According to r2SCAN ΔSCF on r2SCAN+rVV10 geometries, an N atom (in H3N2; bonded to 2 H and N, and to Ti of the surface) of the adsorbed product of the step N2H4 → NHNH2* + H* (N2H4 dissociates at a bond to H) on clean rutile TiO2(110) surface (coverage 0.87 per nm²) (remark: the product may have lower forms) has a BE(N 1s) relative to E_vac of the surface prior to adsorption (single-line experimental calibration) of 406.40 eV. According to harmonic transition-state theory on optB88-vdW//rev-vdW-DF2, AlHBr2* → AlHBr* + Br* on the Al-terminated D0₂₃ ZrAl3(110) surface (remark: the same calculation in rev-vdW-DF2 missed its lab check on barriers) has a log10(k_f/s⁻¹) at 200 °C of 10.0, a log10(k_f/s⁻¹) at 300 °C of 10.5, a log10(k_f/s⁻¹) at 400 °C of 10.8, a log10 of the backward rate constant in site⁻¹ s⁻¹ at 300 °C and unit coverages of 11.4 and a log₁₀ of the surface reaction probability per collision from the gas phase at 300 °C of 0.0. According to r2SCAN meta-GGA, a free-standing (111) slab, 1.19 nm thick, of Au (Fm-3m, #225) (5 atomic layers, with 6.8 N atoms/nm² adsorbed in an ordered layer on the top face) (remark: the adsorbed layer is unstable against desorbing as molecules) has a z(N) − z(highest film atom) of 0.86 angstrom and a shortest N–Au adsorbate–substrate distance of 2.01 angstrom. According to DD-PBE0 on HSE06 geometries, a vacancy–germanium defect pair (V_{N}–Ge_{Ga}) in GaN (charge +1, spin 1/2, about C3v symmetry, nucleus: Ga with 4 N at 1.94 to 1.97 Å, 3.18 Å from the atom with the most spin, mean of 6 alike) has a nuclear quadrupole coupling constant (NQCC) of gallium-69 of 8.23 MHz and a net spin within the atom's Voronoi cell of 0.001 electrons. According to r2SCAN ΔSCF, an O atom (of a hydroxyl; neighbours Zn at 2.02 Å (which has 4 O), Ga at 2.10 Å (5 O), Zn at 2.28 Å (3 O); H at 0.967 Å; 0.97 Å from the defect) at interstitial H (charge -1; as a hydroxyl; nearest metals Zn at 2.3 Å, Zn at 2.5 Å, Ga at 2.6 Å, Ga at 2.6 Å and Zn at 2.7 Å) in amorphous phase of In-Ga-Zn-O with 1:3:6 cation stoichiometry (remark: a learned potential made the glass; it may ionize in a larger cell; metals trap two of the electrons, and in HSE06 such forms are almost never as stable as charge +1; without the cell's charged background, about 0.2 eV higher per unit of positive charge) has an oxygen 1s core-level binding energy minus its mean value in the film without defects of 0.97 eV. According to PBEsol ΔSCF on r2SCAN+rVV10 geometries, an O atom (in a molecule with no bond to the surface; bonded to C; accepting 2 H bonds from O) of intact adsorbed 2,2,6,6-tetramethyl-3,5-heptanedione (enol) on hydroxylated α-Al2O3(0001), with 15.3 bridging OH per nm² (coverage 0.73 per nm²) (remark: not checked against measurements) has a core-level O 1s binding-energy shift (relative to O bonded to C in gaseous Hthd) of -0.53 eV. According to r2SCAN ΔSCF on r2SCAN+rVV10 geometries, a Cl atom (bonded to Al and 2 Ru of the surface; one of 2 alike) of reacted NbCl5 (split into Cl3Nb (on Al and Ru) and 2 × Cl (on Al and Ru)) on bare RuAl(110) (coverage 1.00 per nm²) (remark: not checked against measurements; other products may be lower) has a ΔE_B(Cl 2p3/2) + Φ(adsorbate-free surface), relative to the average over 5 Cl bonded to Nb in gaseous NbCl5 of -2.28 eV, an initial-state part of the Cl 2p3/2 shift (relative to Cl bonded to Nb in gaseous NbCl5, a mean over 5 such atoms, after adding the adsorbate-free surface's work function) of 0.17 eV and a final-state (screening) part of the Cl 2p3/2 shift (relative to Cl bonded to Nb in gaseous NbCl5, a mean over 5 such atoms, after adding the adsorbate-free surface's work function) of -2.45 eV. According to r2SCAN+rVV10, the band of the O-H stretch of hydrogen-bonded OH bonded to three Hf (one mode per cell) at the reacting site after the step N-H* + HfCl4 → N-HfCl3* + HCl on aminated monoclinic HfO2(001) with 3.8 bridging NH2 and 3.8 bridging OH per nm² (1.1 nm² cell) (remark: the product may have lower forms) has an average interatomic distance in the bonds that stretch of 0.976 angstrom, a bond-parallel Cartesian force constant k_∥ between the two bonded atoms of 41.8 eV/Å² and a hydrogen-to-oxygen distance in the hydrogen bond of 2.04 angstrom. At the harmonic transition-state theory on rev-vdW-DF2 level, the reaction Rh(cyclo[CCHCHCHCH])* → Rh* + cyclo[CCHCHCHCH]* on Si-terminated MnP-type RhSi(011) (axes b < a < c) precovered with 15.2 Si per nm² (1.58 nm² cell) (remark: this method missed its lab check on clean surfaces' barriers; the surface itself rearranges; an adsorbed state may be short-lived; the saddle has no imaginary mode on a rigid slab) shows a log10(k_f/s⁻¹) at 200 °C of 0.0, a log10(k_f/s⁻¹) at 300 °C of 2.3 and a log10(k_f/s⁻¹) at 400 °C of 3.9. At the r2SCAN+rVV10 level, N-adsorbed NiSi(010) (10.6 atoms/nm² on the bare surface, Pnma setting with b shortest) (1.13 nm² cell) (remark: a rebuilt layer, which a real surface needn't reach; the starting surface has a lower form) shows a pre-modification mean Bader charge of surface Si that becomes bonded to 3 added N of 0.41 e, a post-modification mean Bader charge of surface Si bound to 3 added N of 2.55 e, a d_bb(Si–Ni), mean over intact back bonds, before modification, surface Si bonded to 3 added N of 2.428 angstrom and an average backbond length to Ni after the modification for surface Si bound to 3 of the added N (intact backbonds only) of 2.439 angstrom. According to RPBE on r2SCAN+rVV10 geometries, a shorted capacitor of polar (Pca21) Hf0.5Zr0.5O2 (001) between Ti-ended TiN(111) electrodes (8 cation planes thick, ordered alloy, rock-salt TiN strained to fit the film, abrupt single-domain model, polarization counted from cubic fluorite, polarized from bottom to top, with one added O atom between cation planes 1 and 2 from the bottom, one per 79 Å², neutral cell) (remark: not checked against measurements; the film became distorted at an interface) has a ΔE_f(added O), O2 reference at 0 K, uncorrected of -1.95 eV. According to r2SCAN meta-GGA, an O atom (bonded to 2 In and 1 Ga; to 2 In and 2 Ga without the defect; 2.49 Å from the defect) at interstitial H (charge -1; as H on metal; nearest metals Ga at 1.6 Å, In at 2.3 Å, In at 2.9 Å, In at 3.5 Å and In at 3.6 Å) in a-In-Ga-O (cation ratio In:Ga = 2:1) (remark: not checked against measurements; a learned potential made the glass; usually not the lowest form at this charge; includes a lasting rearrangement of the glass; without the cell's charged background, about 0.2 eV higher per unit of positive charge; with the core hole its sign may differ) has a ΔE_B(O 1s, initial state) with respect to the pristine-film O average of -0.11 eV and an initial-state contribution to the O 1s binding energy shift, referenced to the same atom with no defect present of -0.39 eV. According to r2SCAN-D4/SMD//B3LYP-D4 with 12 explicit outer waters, the one-electron reduction of the dication [Cu(C6H5N3)2(H2O)4]²⁺ in water, yielding the monocation [Cu(C6H5N3)2(H2O)2]⁺ plus 2 free H2O (ligand, in any protonation state: benzotriazole) (remark: the method's mean absolute error on like measurements is 0.30 V) has a standard potential E° vs. SHE of 0.37 V. According to rev-vdW-DF2, an ordered monolayer of the amine C12H27N (R-NH2 → RNH2*, R = dodecyl) on bare rutile GeO2(110) (remark: not checked against measurements; sensitive to the slab's thickness; a small difference, which magnifies errors; at one density or more, not every molecule is bonded to the surface) has a ΔE_rxn per additional molecule for a coverage change from 3.74 to 4.20 nm⁻² (exothermic if negative) of -1.3 eV. At the HSE06 ΔSCF on r2SCAN geometries level, an O atom (neighbours Ga at 1.91 Å (which has 3 O), Zn at 1.97 Å (4 O), In at 2.20 Å (6 O), Zn at 2.24 Å (5 O); 2.88 Å from the defect) at an O vacancy holding one H (charge -1; as H on metal; the missing O was bonded to 1 In, 1 Ga and 1 Zn; nearest metals Zn at 1.7 Å, In at 1.9 Å, Ga at 2.3 Å, Ga at 2.6 Å and Ga at 3.1 Å) in a-InGaZnO4 (remark: not checked against measurements; a learned potential made the glass; it may ionize in a larger cell; metals trap two of the electrons, and in HSE06 such forms are almost never as stable as charge +1; without the cell's charged background, about 0.2 eV higher per unit of positive charge) shows an oxygen 1s core-level binding energy minus its mean value in the film without defects of -0.11 eV. According to BEEF-vdW on rev-vdW-DF2 geometries, an ordered monolayer of the carboxylic acid C12H24O3 (R-COOH → RCOO* + ½ H2, R = 11-hydroxyundecyl) on adsorbate-free Al(111) surface (3.63 molecules per nm², 1 per cell) (remark: this kind of calculation missed its lab check; such changes were mostly too negative; a thicker slab binds a little more weakly) has a work function shift relative to the uncoated surface of -1.18 eV. According to HSE06 hybrid DFT, a tungsten–aluminum defect pair (W_{Hf}–Al_{Hf}) in HfZrO4 (Pc, #7) (polar orthorhombic phase, Hf and Zr in alternate (001) planes, charge 0, spin 1/2, about C1 symmetry, nucleus: O with 1 W at 1.94 Å, 1 Zr at 2.21 Å and 1 Hf at 2.24 Å, 1.94 Å from the atom with the most spin) has a ¹⁷O A_iso of -0.07 MHz, an anisotropic part b of the ¹⁷O hyperfine interaction (A∥ = a_iso + 2b) of -9.34 MHz, a ¹⁷O C_Q of 3.84 MHz, an EFG asymmetry parameter η of 0.28, a net spin within the atom's Voronoi cell of 0.062 electrons and a p-projected spin magnetization within the atom's PAW sphere of 0.026 electrons. According to r2SCAN meta-GGA, an O atom (bonded to 1 Ga and 2 Zn; 3.89 Å from the defect) at interstitial H (charge +1; as a hydroxyl; nearest metals Zn at 2.3 Å, Zn at 2.3 Å, Ga at 2.4 Å, Zn at 2.5 Å and Ga at 3.0 Å) in a-Ga-Zn-O (cation ratio Ga:Zn = 1:1) (remark: such values missed their lab check; a learned potential made the glass) has a NQCC C_Q for ¹⁷O of 3.75 MHz and an EFG asymmetry parameter η of 0.71. According to rev-vdW-DF2, the band of the Ge-N stretch of N bonded to two C and Ge (mixed with the motion of the slab's own bonds; the lower in wavenumber of 2 such; one mode per cell) at the reacting site after the step Ge-H* + Hf(NEtMe)4 → Ge-NEtMe* + HfH(NEtMe)3 on Ge(100)-(2×1), with one H on each dimer atom (1.3 nm² cell) (remark: the product may have lower forms) has a band position (harmonic approximation) of 329 cm^-1. At the r2SCAN meta-GGA level, an O atom (bonded to 2 In and 1 Ga; 3.27 Å from the defect) at an O vacancy (charge 0; the missing O was bonded to 1 In and 2 Ga; nearest metals Ga at 1.7 Å, In at 1.8 Å, Ga at 2.4 Å, Ga at 3.4 Å and Ga at 3.4 Å) in a-In-Ga-O (cation ratio In:Ga = 1:2) (remark: such values missed their lab check; a learned potential made the glass; it may ionize in a larger cell) shows a NQCC C_Q for ¹⁷O of 4.73 MHz and an EFG asymmetry parameter η of 0.56. According to HSE06 on r2SCAN geometries, an O atom (bonded to 2 In and 2 Zn; 3.44 Å from the defect) at interstitial H (charge -1; as H on metal; nearest metals In at 1.7 Å, Ga at 2.5 Å, Ga at 3.1 Å, Ga at 3.1 Å and In at 3.2 Å) in amorphous phase of In-Ga-Zn-O with 1:2:1 cation stoichiometry (remark: such values missed their lab check; a learned potential made the glass; usually not the lowest form at this charge) has a NQCC C_Q for ¹⁷O of 1.79 MHz. At the r2SCAN+rVV10 level, the band of the symmetric C-H stretch of CH3 bonded to Si (2 modes per cell) at the reacting site before the step O-H* + SiMe3(NMe2) → O-SiMe3* + HNMe2 on (101) face of α-cristobalite SiO2 bearing 2.4 –OSi(CH3)3 and 2.4 –OH groups per square nanometer (1.6 nm² cell) (remark: such values missed their lab check in r2SCAN+rVV10; one of several forms of this termination) shows a lowest harmonic frequency in the band of 3008 cm^-1 and an ω_harm (highest mode of the band) of 3019 cm^-1. At the HISS level, interstitial H near the interface of ZrO2/SiO2 on Si(001) (1.0 Å into the amorphous ZrO2 from interface 3, the second interface of SiO2 with ZrO2, bonded to 1 O at charge +1, bonded to 2 Zr at charge -1) (remark: one site in one model; one charge is only metastable; the H stays a proton, with its electrons on the stack's own atoms; not converged with the cell's size; its depth differs with its charge; the same calculation in HSE06 missed its lab check) shows a thermodynamic charge-state transition energy (0/-1) from the top of the silicon valence band of -0.69 eV. At the HISS level, an O vacancy with added 2 H near the interface of SiO2 on the polar faces of 4H-SiC (5.0 Å into the amorphous SiO2 from interface 1, the Si face, (0001), of 4H-SiC against SiO2) (remark: one site in one model; not checked against measurements) shows a reaction energy ΔE for passivation with H2 molecules as the atom reservoir (ΔE < 0 if exothermic, E_F at midgap in 4H-SiC) of -1.81 eV.